First-principles data

Q: What does PW91 give for MoTi2Al (Fm-3m)?
A: The DOS near E_F (about ±0.2 eV) is 0.708 states/eV per atom and the average electron speed at the Fermi level is 3.173 10⁵ m/s.